single Ge adatom on the Al(110) surface; transition-state theory on r2SCAN+rVV10 (remark: this method missed its lab check on barriers; the search for paths was incomplete; a saddle lies slightly off the traced path; the prefactor is assumed, and may be tenfold off); per-path rate constant for adatom exchange with a surface atom at 25 °C: 0.00032 s⁻¹; per-path rate constant for adatom exchange with a surface atom at 100 °C: 0.50 s⁻¹; per-path rate constant for adatom exchange with a surface atom at 250 °C: 2100 s⁻¹; per-path rate constant for adatom exchange with a surface atom at 400 °C: 220000 s⁻¹
isolated Au adatom on Cu(100) under 3% biaxial tensile strain; transition-state theory on RPBE with r2SCAN+rVV10's prefactor (remark: not checked against measurements; the prefactor is assumed, and may be tenfold off); per-path rate constant for adatom exchange with a surface atom at 25 °C: 73 s⁻¹; per-path rate constant for adatom exchange with a surface atom at 100 °C: 9300 s⁻¹; per-path rate constant for adatom exchange with a surface atom at 250 °C: 2.3e+06 s⁻¹; per-path rate constant for adatom exchange with a surface atom at 400 °C: 4.9e+07 s⁻¹
single W adatom on Mo(110) with Ru in a quarter of its top layer; transition-state theory on RPBE with r2SCAN+rVV10's prefactor (remark: not checked against measurements; the added element's arrangement is assumed; the prefactor is assumed, and may be tenfold off); per-path rate constant for adatom exchange with a surface atom at 25 °C: 7.4e-17 s⁻¹; per-path rate constant for adatom exchange with a surface atom at 100 °C: 3.9e-11 s⁻¹; per-path rate constant for adatom exchange with a surface atom at 250 °C: 0.00013 s⁻¹; per-path rate constant for adatom exchange with a surface atom at 400 °C: 0.53 s⁻¹